We ran DFT (PBE) on Li$_{4}$CaB$_{2}$O$_{6}$ (Pnnm, orthorhombic) (-1.5% isotropic strain within the (100) plane) (remark: doubtful) and found that its harmonic mean of the directional hole effective masses is 6.293 m_0.

We ran rev-vdW-DF2 on Si2O3H2 (R-3) (+2.4% uniaxial strain along [0001]) and found that its calculated direct band gap is 6.272 eV.